Crystal & Space group & System & Theory & avg. NN distance rNN [Å] & Mean Al-site bond distance (CN = 6) [Å] \\
\hline
rhombohedral SrAlB2O6 & #148 & keeping the SrInB2O6 lattice & DFT-r2SCAN & 1.585 & 1.924 \\